| crystal | space group | method | ρλ product along the least favorable axis [×10⁻¹⁶ Ω m²] |
|---|---|---|---|
| Al8Rh2Zn | C2/m, #12 | r2SCAN | 27.4 |
| Si2SnSr2 | Cmmm, #65 | r2SCAN | 29.5 |
| Au5La4Zn3 | Pm, #6 | r2SCAN | 27.1 |
| ordered Ta1.5Nb0.5GaB | P3m1, #156 | r2SCAN | 24.6 |
| Sc7Ru2Te2 | Imm2 | r2SCAN | 108 |
| Au6Ba2BiGa | C2/m, #12 | r2SCAN | 45.5 |
| Si6Ta2V | C222, #21 | r2SCAN | 20.4 |
| Hf3Si4Zr2 | P21/c, #14 | r2SCAN | 26.4 |